Calculated properties

DFT-PBE predicts that a neutral Fe interstitial in Fe in I4/mmm (under -1% of biaxial strain in the (001) plane, 32-atom cell) (remark: doubtful) has a max. displacement of host atoms of 0.941 Å.

DFT (LDA) predicts that a neutral In self-interstitial (Inᵢ) in In₂AlGaN₄ in Pm (32-atom supercell) has a max. displacement of host atoms of 1.895 Å.

DFT-PBEsol gives the neutral H interstitial (Hᵢ) in In₂GaN₃ in P3m1 (36-atom supercell) a max. displacement of host atoms of 0.547 Å.

DFT-PBEsol gives a neutral Br vacancy (VBr) in RbMgHBr₂ in Pmmm (30-atom supercell) a max. displacement of host atoms of 0.077 Å.

DFT-PBE predicts that a neutral N self-interstitial (Nᵢ) in B1 hafnium nitride (32-atom supercell) has a max. displacement of host atoms of 0.329 Å.

DFT-PBE gives a neutral O vacancy (Vac_O) (4-fold site) in beta-manganese pyrovanadate in C2/m (33-atom supercell) a max. displacement of host atoms of 0.567 Å.

rev-vdW-DF2 predicts that the neutral F interstitial (Fᵢ) in trigonal tellurium (27-atom supercell) has a max. displacement of host atoms of 0.260 Å.

rev-vdW-DF2 predicts that a neutral O interstitial in Sc2Ge2Te5 in P-3m1 (36-atom cell) has a max. displacement of host atoms of 1.265 Å.

DFT-PBE gives a neutral Se self-interstitial (Seᵢ) in In₂TeSe in P4/mmm (32-atom supercell) a max. displacement of host atoms of 0.586 Å.

DFT-PBE predicts that a neutral Si vacancy (VSi) (next to 1 C) in Si₇C in P-43m (32-atom supercell) has a max. displacement of host atoms of 0.413 Å.

DFT-r2SCAN predicts that a neutral P interstitial in Y2PCl3 in P4/mmm (24-atom cell) has a max. displacement of host atoms of 0.248 Å.

DFT-PBEsol gives a neutral Ge self-interstitial (Geᵢ) in Si₄CGe₃ in Amm2 (32-atom supercell) a max. displacement of host atoms of 1.137 Å.

PBE+D3(BJ) predicts that a neutral S interstitial in Sb2SSeTe in R3m (35-atom cell) has a max. displacement of host atoms of 1.177 Å.

DFT-PBEsol predicts that a neutral C interstitial in Mg in Fm-3m (27-atom cell) has a max. displacement of host atoms of 0.040 Å.

DFT-PBE predicts that a neutral Nb self-interstitial (Nbᵢ) in BaPbNb₂O₆ in P4/mmm (30-atom supercell) has a max. displacement of host atoms of 0.832 Å.

DFT-PBEsol gives a neutral Li interstitial in GeSi7 in Amm2 (32-atom cell) a max. displacement of host atoms of 0.091 Å.

DFT-r2SCAN predicts that a neutral H interstitial in CdZnTe2 in P3m1 (36-atom cell) has a max. displacement of host atoms of 0.533 Å.

DFT-PBEsol predicts that a neutral Ge interstitial in antifluorite Mg2Ge in Fm-3m (24-atom cell) has a max. displacement of host atoms of 0.066 Å.

r2SCAN+D3(BJ) predicts that a neutral Mo interstitial in MoSSe in P-3m1 (24-atom cell) has a max. displacement of host atoms of 0.042 Å.

DFT-PBEsol gives the neutral F interstitial (Fᵢ) in cuprite (cuprous oxide) (24-atom supercell) a max. displacement of host atoms of 0.425 Å.

DFT-PBEsol gives a neutral Cu interstitial in InN in F-43m (32-atom cell) a max. displacement of host atoms of 0.119 Å.

DFT-r2SCAN gives the neutral H interstitial (Hᵢ) in rutile rhodium dioxide (24-atom supercell) a max. displacement of host atoms of 0.296 Å.

DFT-r2SCAN gives the neutral C interstitial (Cᵢ) in Sr₂CrO₄Cl in Pbcm (32-atom supercell) a max. displacement of host atoms of 0.956 Å.

DFT-PBEsol predicts that a neutral N self-interstitial (Nᵢ) in willemite-II silicon nitride (56-atom supercell) has a max. displacement of host atoms of 0.916 Å.

DFT-PBEsol predicts that the neutral O interstitial (Oᵢ) in PtPdSi in I-4m2 (+3% biaxial strain in the (001) plane, 24-atom supercell) has a max. displacement of host atoms of 0.244 Å.

PBE+D3(BJ) predicts that a neutral Hg self-interstitial (Hgᵢ) in CdHg₃I₃Br₅ in Pmm2 (24-atom supercell) has a max. displacement of host atoms of 1.100 Å.

DFT-PBE gives a neutral Ga self-interstitial (Gaᵢ) in Li₂GaAlGe₂ in R3m (24-atom supercell) a max. displacement of host atoms of 0.124 Å.

DFT (LDA) gives a neutral B interstitial in WB in C2/c (32-atom cell) a max. displacement of host atoms of 0.900 Å.

DFT-PBE gives a neutral O vacancy in Ni2SiO4 in Fd-3m (28-atom cell) a max. displacement of host atoms of 0.113 Å.

DFT-PBE gives the neutral Cu interstitial (Cuᵢ) in K₂MgZnF₆ in Fm-3m (30-atom supercell) a max. displacement of host atoms of 1.210 Å.

DFT-PBE predicts that a neutral C self-interstitial (Cᵢ) in Nb₂AlC MAX phase (32-atom supercell) has a max. displacement of host atoms of 0.178 Å.

DFT-PBEsol predicts that a neutral Ga interstitial in GaAl5P2Sb4 in Cm (36-atom cell) has a max. displacement of host atoms of 0.146 Å.